We ran r²SCAN+rVV10 on amorphous Si3N4 with NH2 and NH (rearranged, 1.7 NH2/nm² replaced by F) (1.16 nm² slab cell) (remark: from a provisional projection; one patch of a glass that a learned potential made) and found that its mean ICOHP of the intact back bonds to N before the modification (surface Si bonded to 1 F of the added atoms) is -7.89 eV and its mean ICOHP of the intact back bonds to N after the modification (surface Si bonded to 1 F of the added atoms) is -8.20 eV. When AlN(10-10), with one F on each top Al and one H on each top N, after replacing 6.5 N per nm² by 3 F each (0.93 nm² cell) is calculated with r²SCAN+rVV10 (remark: a rebuilt layer, which a real surface needn't reach; from a provisional projection), the mean ICOHP of the intact back bonds to N before the modification (lifted surface Al bonded to 3 F of the added atoms) is -5.49 eV and the mean ICOHP of the intact back bonds to N after the modification (lifted surface Al bonded to 3 F of the added atoms) is -5.20 eV.